| Compound | Space group | Case | Method | Remark | Result |
|---|---|---|---|---|---|
| monoclinic ordered Ga0.5Al0.5As0.5P0.5 | No. 6 | [010] axis strained by -4.5%, remaining dimensions unchanged | GLLB-SC | - | hole mass (harmonic mean over directions) 0.266 m_e |
| orthorhombic ordered Sn0.5Ge0.5N | No. 46 | under biaxial strain of -1% in the (001) plane | PBE+D3 | - | hole mass (harmonic mean over directions) 0.609 m_e |
| cubic BaCl2 | Fm-3m | +0.5% uniaxial strain along [001] | DFT (LDA) | doubtful | hole mass (harmonic mean over directions) 1.039 m_e |
| rhombohedral ordered Sc0.8In0.2N | No. 166 | uniaxial strain ε = +0.75% along [11-20] | DFT-r2SCAN | - | hole mass (harmonic mean over directions) 0.401 m_e; energy relative to the unstrained cell 0.625 meV/atom; uniaxial stress, positive in tension 2.652 GPa |
| hexagonal GaS | No. 186 | [1-100]–[11-20] shear strain: +2.25% | DFT (LDA) | - | hole mass (harmonic mean over directions) 0.346 m_e |
| rhombohedral La4Y2O9 | No. 146 | under biaxial strain of +0.5% in the (0001) plane | DFT-PBEsol | doubtful | hole mass (harmonic mean over directions) 2.547 m_e |
| monoclinic LiInW2O8 | No. 3 | - | DFT-r2SCAN | doubtful | hole mass (harmonic mean over directions) 2.683 m_e |
| orthorhombic ordered GeS0.5Se0.5 | No. 31 | under biaxial strain of +2.4% in the (010) plane, other dimensions fixed | rev-vdW-DF2 | doubtful | hole mass (harmonic mean over directions) 0.439 m_e |